Compound & Space group & Case & Method & Remark & Substitution energy E$_{sub}$ [eV] \\
\hline
silver aluminum sulfide (AgAlS$_2$) & P3m1 & substitutional Hg on the Al site (HgAl), substitution level 1/9 & r2SCAN & - & 4.08 \\
magnesium cadmium telluride (MgCdTe$_2$) & R3m & substitutional Ag on the Mg site (AgMg) (site 1 of 2), substitution level 1/8 & HSE06 & doubtful: it includes the strain energy of another functional's geometry & 2.74 \\
Ta-Ir-Cu compound TaIr$_2$Cu & I4/mmm & substitutional Ru on the Ir site (RuIr), substitution level 1/16 & PET-OMAD-S (machine-learned potential) & - & 0.75 \\
indium gallium nitride (In$_3$Ga$_5$N$_8$) & Cm & substitutional Ge on the In site (GeIn) (site 2 of 3), substitution level 1/6 & PBEsol & - & 0.19 \\
Al₂GaInSb₄ & #38 & gallium-site zinc (Zn_Ga) (site 2 of 2), 1 in 4 & r2SCAN & - & 0.53 \\
hexagonal GeSb$_4$Te$_7$ & - & substitutional Co on the Ge site (CoGe), substitution level 1/4 & LDA & doubtful: it includes the strain energy of another functional's geometry & 1.79 \\
YOCl & R-3m & Te substituting for Cl, 1 in 8 & r2SCAN+D3(BJ)-ATM & - & 3.95 \\
SiO$_2$ & Cc & substitutional Ag on the Si site (AgSi) (site 2 of 2), substitution level 1/12 & r2SCAN & doubtful: the cell isn't fully relaxed & 12.97 \\